the gas-phase ion-pair dissociation e⁻ + PbOCl2 → PbCl2⁺ + O⁻ + e⁻ was studied in ωB97M-V//ωB97X-D3(BJ) (remark: not checked against measurements), where its thermochemical reaction threshold ΔE(0 K) equals 9.34 eV. the gas-phase ion-pair formation e⁻ + B(vinyl)Cl2 → B(vinyl)Cl⁺ + Cl⁻ + e⁻ was studied in CCSD(T)//ωB97X-D3(BJ) (remark: not checked against measurements), where its thermochemical reaction threshold ΔE(0 K) equals 8.36 eV. the gas-phase dissociative ionization e⁻ + SiEt(OMe) → SiEt + OCH3⁺ (rearranged) + 2 e⁻ was studied in CCSD(T)//ωB97X-D3(BJ) (remark: not checked against measurements), where its thermochemical reaction threshold ΔE(0 K) equals 11.88 eV. the gas-phase dissociative electron attachment e⁻ + SnMe3(NH2) → SnMe3⁻ + NH2 was studied in ωB97M-V//ωB97X-D3(BJ) (remark: not checked against measurements), where its thermochemical reaction threshold ΔE(0 K) equals 1.75 eV. Within B2GP-PLYP-D3(BJ)//ωB97X-D3(BJ), the gas-phase dissociative ionization e⁻ + Nb(NMe2)4 → Nb(NMe2)3 + NMe2⁺ + 2 e⁻ (remark: not checked against measurements; a ground state's spin is unsure; the ion is taken intact, though it has a lower isomer) is found to have a thermochemical reaction threshold ΔE(0 K) of 12.51 eV. the gas-phase dissociative electron attachment e⁻ + Si(nPr)F3 → Si(nPr)F2⁻ + F was studied in r²SCAN-D4//ωB97X-D3(BJ) (remark: not checked against measurements), where its thermochemical reaction threshold ΔE(0 K) equals 5.45 eV. the gas-phase dissociative electron attachment e⁻ + GaCl2(NC4H8) → GaCl2 + NC4H8⁻ (ligand: pyrrolidino) was studied in r²SCAN-D4//ωB97X-D3(BJ) (remark: not checked against measurements), where its thermochemical reaction threshold ΔE(0 K) equals 2.38 eV. the gas-phase ion-pair formation e⁻ + Hf(NCO) → Hf⁺ + NCO⁻ + e⁻ was studied in r²SCAN-D4//ωB97X-D3(BJ) (remark: not checked against measurements; an atom's spin-orbit lowering may be too small), where its thermochemical reaction threshold ΔE(0 K) equals 8.42 eV. Within PBE0-D3(BJ)//ωB97X-D3(BJ), dissociative electron ionisation of isolated FeBr(CO)2 (products: FeBr(CO), CO⁺, 2 e⁻) (remark: not checked against measurements; a ground state's spin is unsure) is found to have a thermochemical reaction threshold ΔE(0 K) of 14.83 eV. Within PBE0-D3(BJ)//ωB97X-D3(BJ), the gas-phase dissociative ionization e⁻ + SiMe3(NCO) → SiMe2(NCO)⁺ + CH3 + 2 e⁻ (remark: not checked against measurements) is found to have a thermochemical reaction threshold ΔE(0 K) of 10.39 eV. the gas-phase ion-pair formation e⁻ + toluene → Ph⁺ + CH3⁻ + e⁻ was studied in r²SCAN-D4//ωB97X-D3(BJ) (remark: not checked against measurements), where its thermochemical reaction threshold ΔE(0 K) equals 12.38 eV. Within PBE0-D3(BJ)//ωB97X-D3(BJ), Cl atom elimination upon electron attachment to isolated AlCl3(NH3) yielding AlCl2(NH3)⁻ as fragments held weakly together (remark: not checked against measurements) is found to have a thermochemical reaction threshold ΔE(0 K) of 3.93 eV.